DFT results

rev-vdW-DF2 predicts that CoCp(CO)2 adsorbed on bare Co(0001) (coverage 1.19 per nm², intact) has a shortest interfacial Co–Co bond (adsorbate–surface) of 2.47 Å. rev-vdW-DF2 predicts that CoCl/CoAl(110) with mixed Al/Co termination (remark: the program warned about an electronic state) has a minimum Co(ads)-Co(surf) bond distance of 2.25 Å, a shortest Co-Al distance (adsorbate Co, surface Al) of 2.58 Å and a Co-Cl bond length of the adsorbed species of 2.09 Å.